DFT results

Calculations on largely disordered Zn3Os/a-HfO2, with 4.5 interfacial O atoms per nm² with DFT (r2SCAN) (remark: a learned potential made the glass) yield a work function of the separated electrode of 5.013 eV.

With DFT (r2SCAN), we obtain for crystalline MoTiC2/a-HfSiO4, with 7 interfacial O atoms per nm² (remark: a learned potential made the glass) a work function of the separated electrode of 5.391 eV.

Calculations on Mo3Tl/a-Al2O3 with DFT (r2SCAN) (remark: a learned potential made the glass) yield a work function of the separated electrode of 3.966 eV and an unrelaxed W_sep of 0.733 J/m^2.

Calculations on largely disordered CuTi/a-HfO2, with 2 interfacial O atoms per nm² with DFT (r2SCAN) (remark: a learned potential made the glass) yield a work function of the separated electrode of 3.886 eV and an unrelaxed W_sep of 3.712 J/m^2.

Calculations on largely disordered Lu/a-HfO2, with 7 interfacial O atoms per nm² with DFT (r2SCAN) (remark: a learned potential made the glass) yield a work function of the separated electrode of 3.283 eV.

With DFT (r2SCAN), we obtain for BiNb on amorphous HfO2 (remark: a learned potential made the glass) a work function of the separated electrode of 4.136 eV and an unrelaxed W_sep of 0.358 J/m^2.

Calculations on crystalline NbVN2/a-HfO2, with 2 interfacial O atoms per nm² with DFT (r2SCAN) (remark: a learned potential made the glass) yield a work function of the separated electrode of 4.587 eV and an unrelaxed W_sep of 3.283 J/m^2.

With DFT (r2SCAN), we obtain for crystalline CdW/a-ZrO2, with 7 interfacial O atoms per nm² (remark: a learned potential made the glass) a work function of the separated electrode of 5.125 eV and an unrelaxed W_sep of 2.289 J/m^2.

Calculations on crystalline Mo3Cd/a-ZrO2, with 2 interfacial O atoms per nm² with DFT (r2SCAN) (remark: a learned potential made the glass) yield a work function of the separated electrode of 4.624 eV and an unrelaxed W_sep of 2.720 J/m^2.

With DFT (r2SCAN), we obtain for crystalline Au3Ta/a-HfO2 (remark: a learned potential made the glass) a work function of the separated electrode of 4.717 eV and an unrelaxed W_sep of 2.310 J/m^2.

Calculations on crystalline HfMo/a-HfO2, with 7 interfacial O atoms per nm² with DFT (r2SCAN) (remark: a learned potential made the glass) yield a work function of the separated electrode of 4.138 eV and an unrelaxed W_sep of 2.864 J/m^2.

Calculations on Zn3Cd/a-HfO2 with DFT (r2SCAN) (remark: a learned potential made the glass) yield a work function of the separated electrode of 3.996 eV and an unrelaxed W_sep of 0.745 J/m^2.

With DFT (r2SCAN), we obtain for crystalline Nb3ScN4/a-ZrO2, with 2 interfacial O atoms per nm² (remark: a learned potential made the glass) a work function of the separated electrode of 4.703 eV and an unrelaxed W_sep of 3.830 J/m^2.

Calculations on crystalline TaTl on amorphous HfO2 with 2 O/nm² between them with DFT (r2SCAN) (remark: a learned potential made the glass) yield a work function of the separated electrode of 4.426 eV and an unrelaxed W_sep of 2.126 J/m^2.

With DFT (r2SCAN), we obtain for Zn3Al/a-HfO2 (remark: a learned potential made the glass) a work function of the separated electrode of 4.196 eV and an unrelaxed W_sep of 1.312 J/m^2.

Calculations on crystalline Zr3Nb/a-HfO2, with 7 interfacial O atoms per nm² with DFT (r2SCAN) (remark: a learned potential made the glass) yield a work function of the separated electrode of 3.893 eV and an unrelaxed W_sep of 3.597 J/m^2.

With DFT (r2SCAN), we obtain for HfV/a-Al2O3 (remark: a learned potential made the glass) a work function of the separated electrode of 3.565 eV and an unrelaxed W_sep of 3.705 J/m^2.

Calculations on largely disordered La3Ti on amorphous HfO2 with DFT (r2SCAN) (remark: a learned potential made the glass) yield a work function of the separated electrode of 2.771 eV and an unrelaxed W_sep of 3.900 J/m^2.

Calculations on Nb3Rh/a-Al2O3 with DFT (r2SCAN) (remark: a learned potential made the glass) yield a work function of the separated electrode of 3.877 eV and an unrelaxed W_sep of 2.800 J/m^2.

Calculations on NiSr/a-Al2O3 with DFT (r2SCAN) (remark: a learned potential made the glass) yield a work function of the separated electrode of 2.532 eV and an unrelaxed W_sep of 1.964 J/m^2.

With DFT (r2SCAN), we obtain for crystalline Ta3WN4 on amorphous ZrO2 with 2 O/nm² between them (remark: a learned potential made the glass) a work function of the separated electrode of 5.701 eV and an unrelaxed W_sep of 2.217 J/m^2.

With DFT (r2SCAN), we obtain for NbZn/a-ZrO2 (remark: a learned potential made the glass) a work function of the separated electrode of 3.999 eV and an unrelaxed W_sep of 1.649 J/m^2.

With DFT (r2SCAN), we obtain for crystalline Zr3ScC4/a-Al2O3 (remark: a learned potential made the glass) a work function of the separated electrode of 4.436 eV and an unrelaxed W_sep of 3.872 J/m^2.

Calculations on crystalline HfAlN2/a-ZrO2, with 2 interfacial O atoms per nm² with DFT (r2SCAN) (remark: a learned potential made the glass) yield a work function of the separated electrode of 4.440 eV and an unrelaxed W_sep of 4.661 J/m^2.